Computed values

compound; symmetry; system; method; remark; result
silicon; -; substitutional gold impurity complexed with sodium in an interstitial position, spin magnetic moments of 1 and 0 μB in charge states +1 and 0, respectively; r2SCAN; "the spin is unsure; this method missed its lab check"; "(+1/0) CTL above the VBM 0.15 eV; (+1/0) CTL below the CBM 0.62 eV"
an extra Cr atom in amorphous InGaZnO4; -; mean over cells' lowest sites; r²SCAN+rVV10 on r²SCAN geometries; "not checked against measurements; a learned potential made the glass"; (+4/+3) CTL above the VBM 0.27 eV
gallium nitride; -; lithium-for-gallium substitution complexed with fluorine in an interstitial position, spin magnetic moments of 1 and 0 μB in charge states 0 and -1, respectively; HSE06; the same atoms are lower as another defect; "(0/-1) CTL above the VBM 1.02 eV; (0/-1) CTL below the CBM 2.19 eV"
hexagonal germanium dioxide; -; titanium-for-germanium substitution, spin magnetic moments of 1 and 0 μB in charge states +1 and 0, respectively; DD-r²SCAN; the same atoms are lower as another defect; "(+1/0) CTL above the VBM 1.49 eV; (+1/0) CTL below the CBM 6.33 eV"
interstitial O in amorphous In-Ga-Zn oxide (In:Ga:Zn = 1:2:1); -; at a site where it rests at charge 0 as a peroxide ion, with O bonded to In at 2.11 Å, Zn at 2.11 Å, and O bonded to Ga at 1.85 Å, In at 2.32 Å; r2SCAN; "a learned potential made the glass; not checked against measurements, and a related check on crystals missed; one site in one model"; (0/-2) CTL above the VBM 0.53 eV
an adatom of Al on free-standing monolayer 1T-SnS2; -; -; r²SCAN+rVV10; "a shallow level, mostly set by the cell's size; depends on the cell's size; the adatom has sunk in, nearly as a split interstitial; the same atoms are lower as another defect; such values missed their lab check"; "(+1/0) CTL above the VBM 1.53 eV; (+1/0) CTL below the CBM 0.42 eV; position of the +1/0 defect transition level relative to E_vac -5.58 eV"
Al7BN8; Cm; barium-for-aluminum substitution, chemically ordered alloy, 4b site, 4 N neighbors, mean bond length 1.90 Å; DD-RSH-CAM; this method missed its lab check; "(+3/+2) CTL above the VBM 1.31 eV; (+3/+2) CTL below the CBM 4.59 eV; (+2/0) CTL above the VBM 2.02 eV; (+2/0) CTL below the CBM 3.88 eV"
HfZrO4; P21; Li on Hf's site, an ordered alloy; HSE06; the host's gap may be too narrow; "(-1/-3) CTL above the VBM 1.72 eV; (-1/-3) CTL below the CBM 4.01 eV"
monoclinic hafnium oxide; -; sulfur-for-oxygen substitution complexed with hydrogen in an interstitial position, ground-state structure at each charge state q; DD-r²SCAN; not checked against measurements; "(+3/+1) CTL above the VBM 2.21 eV; ∂(ε(+3/+1) − E_VBM)/∂P -15 meV/GPa; pressure coefficient of the (+3/+1) transition level relative to the conduction band, as depth below the CBM 23 meV/GPa"
zirconia; Pca2_1; zinc-for-zirconium substitution; HSE06; the host's gap may be too narrow; "(+2/0) CTL above the VBM 1.12 eV; (+2/0) CTL below the CBM 4.41 eV; (0/-2) CTL above the VBM 1.42 eV; (0/-2) CTL below the CBM 4.11 eV"
rutile magnesium fluoride; P4_2/mnm; lead-for-magnesium substitution; r²SCAN with HSE06 band edges; "spin-orbit coupling matters here, and is left out; an unsure finite-size correction; the host's gap may be too narrow"; "(+2/+1) CTL above the VBM 2.12 eV; (+2/+1) CTL below the CBM 7.35 eV"
orthorhombic germanium selenide; -; palladium-for-germanium substitution; HSE06; less sure for a partly filled d or f shell; "(0/-1) CTL above the VBM 0.61 eV; (0/-1) CTL below the CBM 0.76 eV; (-1/-2) CTL above the VBM 0.87 eV; (-1/-2) CTL below the CBM 0.50 eV"